First-principles data

[r2SCAN+rVV10] In3Se4 (R-3m), Sb substituting for In (6-fold site), 1 in 12: lattice parameter a = 4.013 Å, unit-cell parameter c = 38.22 Å, mean dopant-site bond length (CN = 6) = 2.860 Å, change in cell volume per atom = 0.770 %
[SCAN+rVV10] Cu₂GeSe₂Te(100) slab (Imm2, no. 44), 8.1-Å-thick slab (remark: doubtful: it includes the strain energy of another functional's geometry): surface energy per unit area = 0.47 J/m^2
[GGA-PBEsol] ScCoTiSi₂(010) slab (C2/m, no. 12), 3.9-Å-thick slab: density of states within about 0.2 eV of the Fermi energy = 1.174 states/eV per atom
[PET-OMat-S (machine-learned potential)] ScCuZnAl (F-43m, no. 216), neutral Sc-on-Cu antisite defect, 32-atom supercell, referenced to the pure elements: formation enthalpy = 1.58 eV
[r2SCAN+D3(BJ)] Ca₅As₄P₄(010) slab (C2/m, no. 12), 18.1-Å-thick slab: surface energy per unit area = 0.81 J/m^2
[optB86b-vdW] Mo₃S₅Te (Cm, no. 8): calculated energy band gap = 0.90 eV
[rVV10] ZrPt₂S₂Se₄ (Cm, no. 8), two-dimensional (2D) nanosheet, 1L nanosheet (remark: doubtful): VBM depth below vacuum = 5.80 eV
[PBEsol+D3(BJ)] RbHS(010) slab (P2₁/m, no. 11), 15.1-Å-thick slab (remark: doubtful: it includes the strain energy of another functional's geometry): surface energy per unit area = 0.33 J/m^2
[GGA-PBEsol] FeGe₂ (P4₂/mnm, no. 136): atomic volume = 16.2 Å³/atom
[r2SCAN+D3(BJ)] ScCu₂O₄ (I4₁/a, no. 88), neutral interstitial He atom, 28 atoms per supercell: density of states within about 0.4 eV of the Fermi energy = 0.216 states/eV per atom, spin polarization near E_F = 78.04 %, net spin magnetisation per cell = 3.998 μB, largest local magnetic moment (spin contribution) = 0.528 μB
[DFT-LDA] Cd₆SSeTe₄ (P3m1, no. 156), neutral missing Cd atom (site 6 of 6), 36-atom supercell, referenced to the pure elements (remark: doubtful: it includes the strain energy of another functional's geometry): formation enthalpy = 3.18 eV
[HSE06 hybrid DFT] stannite Cu₂CdSnSe₄, Na-for-Cu substitution, 1/8 substitution (remark: doubtful): calculated maximum gap around the Fermi energy = 0.718 eV; vs expt.: undoped Cu2CdSnSe4 (stannite, I-42m): band gap = 0.9 eV (298 K)
[GGA-PBEsol] Ca2Rh2In7Sn (Cm), far pair: density of states within about 0.4 eV of the Fermi energy = 0.287 states/eV per atom
[r2SCAN meta-GGA] BaBePH(11-20) slab (P3m1, no. 156), 6.0-Å-thick slab: VBM depth below vacuum = 3.72 eV
[r2SCAN meta-GGA] TiAu₂Cu(110) slab (P4/mmm, no. 123), 4.2-Å-thick slab: mean nearest-neighbour (NN) spacing = 2.658 Å, film thickness (nucleus to nucleus) = 2.292 Å, shortest nearest-neighbor distance = 2.631 Å
[HISS] TaPt₅, slab cut parallel to the (110) plane, film thickness ~14 Å, {311}-oriented with respect to the parent cubic axes, Pd in place of the outermost Pt: density of states within about 0.2 eV of the Fermi energy = 0.402 states/eV per atom
[optB88-vdW] YWN₃ (Cmcm, no. 63), neutral interstitial W, 30-atom supercell, referenced to the pure elements (remark: doubtful: it includes the strain energy of another functional's geometry): formation enthalpy = 4.66 eV
[MACE-MPA-0 (machine-learned potential)] BaCu₂Al (R-3m, no. 166): atomic volume = 23.4 Å³/atom
[r2SCAN meta-GGA] Sc2BiSe (R-3m), (10-10) surface, 6.9 Å film: density of states within about 0.2 eV of the Fermi energy = 0.693 states/eV per atom
[r2SCAN meta-GGA] tetrataenite (NiFe), As-for-Fe substitution, 1/16 substitution: lattice parameter a = 2.526 Å, unit-cell parameter c = 3.529 Å, mean dopant-site bond length (CN = 12) = 2.531 Å, change in cell volume per atom = 0.823 %
[HSE12s] ZrSnS₄, neutral missing Zr atom in a sheet, 36 atoms per supercell: calculated maximum gap around the Fermi energy = 2.198 eV, calculated E_LUMO − E_HOMO = 2.198 eV
[GGA-PBEsol] La₂ReO₅(101) slab (I4/m, no. 87), 9.9-Å-thick slab: WF = 3.22 eV
[GGA-PBEsol] Rb₂OsF₂Br₄ (C2/m, no. 12), Ta-for-Os substitution, 1/4 substitution (remark: doubtful): substitution energy E_sub = -5.18 eV
[PBEsol+DMFT] Ni2BiS (Pmma), sheet, 2 layers: long-time d-shell moment in the paramagnet (maximum over sites) = 0.069 μB, maximum instantaneous local moment of a d shell = 0.994 μB, mass enhancement m*/m = 1.234
[r2SCAN meta-GGA] MgHfPd₂ (P6₃/mmc, no. 194), Cu-for-Pd substitution, 1/16 substitution: density of states within about 0.4 eV of the Fermi energy = 0.566 states/eV per atom
[rMS-RPBEl] auricupride (AuCu₃), Re-for-Au substitution, 1/8 substitution: density of states within about 0.4 eV of the Fermi energy = 0.377 states/eV per atom
[GGA-PBEsol] MgHgS₂(010) slab (Pmc2₁, no. 26), 21.0-Å-thick slab: surface energy per unit area = 0.24 J/m^2
[PET-OMat-S (machine-learned potential)] Ca₂Mg₁₀AlGa₃ (C2, no. 5): Θ_D (elastic) = 348.8 K
[r2SCAN meta-GGA] GaAl₃N₃As(11-20) slab (P3m1, no. 156), 4.9-Å-thick slab: surface energy per unit area = 1.03 J/m^2
[HSE06 hybrid DFT] Zn₂SiO₄ (I-42d, no. 122): calculated maximum gap around the Fermi energy = 4.665 eV, calculated E_LUMO − E_HOMO = 4.665 eV; vs expt.: Zn2SiO4 (willemite, R-3): band gap = 5.4 eV
[DFT-LDA] InAlS2 (I4/mcm): heat of formation = -1.00 eV/atom
[GGA-PBEsol] AgBS₂, slab cut parallel to the (100) plane, about 13 Å thick, orientation given in the ordered crystal's axes, with tellurium in place of the outermost sulfur: VBM depth below vacuum = 5.14 eV